Computed values

We ran r2SCAN with semicore states on an In atom (bonded to 6 O at 2.07 to 2.55 Å) in amorphous 3:1:2 indium-gallium-zinc oxide (melt-quench model no. 1, without defects) (remark: such values missed their lab check, which had only other elements; a learned potential made the glass) and found that its quadrupole coupling C_Q of ¹¹⁵In is -356 MHz. When an In atom (bonded to 5 O; to 6 O without the defect; 2.69 Å from the defect) at interstitial H (charge -1; as a hydroxyl; nearest metals Zn at 2.4 Å, Zn at 2.5 Å, In at 2.7 Å, In at 2.7 Å and In at 3.5 Å) in a-In-Zn-O (cation ratio In:Zn = 5:1) is calculated with HSE06 on r2SCAN geometries (remark: such values missed their lab check, which had only other elements; a learned potential made the glass; it may ionize in a larger cell; metals trap two of the electrons, and in HSE06 such forms are almost never as stable as charge +1; includes a lasting rearrangement of the glass), the quadrupole coupling C_Q of ¹¹⁵In is 262 MHz. We ran LAK on r2SCAN geometries on an In atom (bonded to 5 O; 3.73 Å from the defect) at interstitial H (charge -1; as a hydroxyl; nearest metals In at 2.6 Å, In at 2.7 Å, In at 2.8 Å, In at 2.8 Å and Zn at 3.1 Å) in amorphous In-Ga-Zn oxide (In:Ga:Zn = 4:2:3) (remark: such values missed their lab check, which had only other elements; a learned potential made the glass; it may ionize in a larger cell; metals trap two of the electrons, and in HSE06 such forms are almost never as stable as charge +1; includes a lasting rearrangement of the glass) and found that its quadrupole coupling C_Q of ¹¹⁵In is -108 MHz. When an In atom (bonded to 6 O; 3.53 Å from the defect) at an O vacancy (charge 0; the missing O was bonded to 1 In, 1 Ga and 2 Zn; nearest metals Zn at 1.7 Å, Zn at 1.7 Å, Ga at 1.7 Å, In at 2.4 Å and In at 3.4 Å) in a-InGaZnO4 cooled at a rate of 270 × 10¹² K/s is calculated with LAK on r2SCAN geometries (remark: such values missed their lab check, which had only other elements; a learned potential made the glass; includes a lasting rearrangement of the glass; the sign means little, as η is near 1), the quadrupole coupling C_Q of ¹¹⁵In is -174 MHz. When an In atom (neighbours O at 2.06, 2.10, 2.14, 2.33 and 2.54 Å; nearest metal Ga at 3.12 Å; 3.83 Å from the defect) at an O vacancy (charge +2; the missing O was bonded to 2 In, 1 Ga and 1 Zn; nearest metals Ga at 1.7 Å, Zn at 2.1 Å, In at 2.4 Å, In at 2.5 Å and In at 3.5 Å) in amorphous 2:3:1 indium-gallium-zinc oxide is calculated with r²SCAN (remark: such values missed their lab check, which had only other elements; a learned potential made the glass; includes a lasting rearrangement of the glass), the quadrupole coupling C_Q of ¹¹⁵In is -320 MHz and the field-gradient asymmetry η is 0.31. When an In atom (bonded to 5 O; 2.29 Å from the defect) at an O vacancy (charge +2; the missing O was bonded to 1 In and 2 Ga; nearest metals Ga at 2.1 Å, In at 2.3 Å, Ga at 2.8 Å, In at 3.4 Å and Ga at 3.4 Å) in a-In-Ga-O (cation ratio In:Ga = 3:1) is calculated with HSE06 on r2SCAN geometries (remark: such values missed their lab check, which had only other elements; a learned potential made the glass; includes a lasting rearrangement of the glass), the quadrupole coupling C_Q of ¹¹⁵In is 195 MHz. When an In atom (bonded to 5 O at 2.08 to 2.17 Å) in amorphous 5:1:3 indium-gallium-zinc oxide (melt-quench model no. 2, without defects) is calculated with HSE06 on r2SCAN geometries (remark: such values missed their lab check, which had only other elements; a learned potential made the glass; the sign means little, as η is near 1), the quadrupole coupling C_Q of ¹¹⁵In is -227 MHz. When an In atom (bonded to 5 O; to 6 O without the defect; 2.47 Å from the defect) at an O vacancy holding one H (charge -1; as H on metal; the missing O was bonded to 3 In and 1 Ga; nearest metals Ga at 1.6 Å, In at 2.2 Å, In at 2.4 Å, In at 2.5 Å and Ga at 3.4 Å) in amorphous In-Ga-Zn oxide (In:Ga:Zn = 2:1:2) is calculated with LAK on r2SCAN geometries (remark: such values missed their lab check, which had only other elements; a learned potential made the glass; it may ionize in a larger cell; metals trap two of the electrons, and in HSE06 such forms are almost never as stable as charge +1; includes a lasting rearrangement of the glass; the sign means little, as η is near 1), the quadrupole coupling C_Q of ¹¹⁵In is 167 MHz. We ran HSE06 on r2SCAN geometries on an In atom (bonded to 5 O; 2.49 Å from the defect) at interstitial H (charge -1; as a hydroxyl; nearest metals Ga at 2.4 Å, In at 2.5 Å, In at 2.8 Å, Ga at 2.9 Å and Ga at 3.0 Å) in a-In-Ga-O (cation ratio In:Ga = 1:2) (remark: such values missed their lab check, which had only other elements; a learned potential made the glass; it may ionize in a larger cell; metals trap two of the electrons, and in HSE06 such forms are almost never as stable as charge +1) and found that its quadrupole coupling C_Q of ¹¹⁵In is -360 MHz. When an In atom (bonded to 6 O; 3.91 Å from the defect) at interstitial H (charge -1; as H on metal; nearest metals In at 1.8 Å, In at 1.9 Å, Ga at 2.8 Å, In at 3.4 Å and Ga at 3.5 Å) in amorphous In-Ga-Zn oxide (In:Ga:Zn = 2:1:1) is calculated with HSE06 on r2SCAN geometries (remark: such values missed their lab check, which had only other elements; a learned potential made the glass; usually not the lowest form at this charge), the quadrupole coupling C_Q of ¹¹⁵In is 131 MHz. We ran r2SCAN with semicore states on an In atom (bonded to 5 O at 2.12 to 2.25 Å) in a-In-Zn-O (cation ratio In:Zn = 1:3) (melt-quench model no. 3, without defects) (remark: such values missed their lab check, which had only other elements; a learned potential made the glass) and found that its quadrupole coupling C_Q of ¹¹⁵In is 103 MHz. We ran r²SCAN on an In atom (bonded to 6 O; 3.98 Å from the defect) at an O vacancy (charge +2; the missing O was bonded to 3 In and 1 Zn; nearest metals In at 2.3 Å, In at 2.4 Å, In at 2.4 Å, Zn at 2.7 Å and Ga at 3.6 Å) in amorphous In-Ga-Zn oxide (In:Ga:Zn = 4:1:1) (remark: such values missed their lab check, which had only other elements; a learned potential made the glass; includes a lasting rearrangement of the glass) and found that its quadrupole coupling C_Q of ¹¹⁵In is -214 MHz and its field-gradient asymmetry η is 0.40. When an In atom (bonded to 5 O at 2.04 to 2.15 Å) in amorphous 2:2:1 indium-gallium-zinc oxide (melt-quench model no. 8, without defects) is calculated with r2SCAN with semicore states (remark: such values missed their lab check, which had only other elements; a learned potential made the glass), the quadrupole coupling C_Q of ¹¹⁵In is 170 MHz. When an In atom (bonded to 5 O; 2.72 Å from the defect) at interstitial H (charge -1; as a hydroxyl; nearest metals Zn at 2.4 Å, Zn at 2.5 Å, In at 2.5 Å, In at 2.6 Å and In at 2.7 Å) in a-In-Zn-O (cation ratio In:Zn = 1:1) is calculated with r²SCAN (remark: such values missed their lab check, which had only other elements; a learned potential made the glass; it may ionize in a larger cell; metals trap two of the electrons, and in HSE06 such forms are almost never as stable as charge +1; includes a lasting rearrangement of the glass), the quadrupole coupling C_Q of ¹¹⁵In is 243 MHz and the field-gradient asymmetry η is 0.55. When an In atom (bonded to 5 O; to 4 O without the defect; 2.62 Å from the defect) at an O vacancy (charge 0; the missing O was bonded to 2 In and 1 Zn; nearest metals In at 2.0 Å, Zn at 2.1 Å, In at 2.6 Å, In at 2.7 Å and Ga at 3.4 Å) in amorphous 3:1:1 indium-gallium-zinc oxide is calculated with r²SCAN (remark: such values missed their lab check, which had only other elements; a learned potential made the glass; it may ionize in a larger cell), the quadrupole coupling C_Q of ¹¹⁵In is -208 MHz and the field-gradient asymmetry η is 0.66. When an In atom (bonded to 6 O; 3.42 Å from the defect) at an O vacancy holding one H (charge +1; as H on metal; the missing O was bonded to 3 In; nearest metals In at 2.0 Å, In at 2.1 Å, In at 2.5 Å, Ga at 3.2 Å and In at 3.5 Å) in a-In-Ga-O (cation ratio In:Ga = 1:1) is calculated with HSE06 on r2SCAN geometries (remark: such values missed their lab check, which had only other elements; a learned potential made the glass), the quadrupole coupling C_Q of ¹¹⁵In is -453 MHz.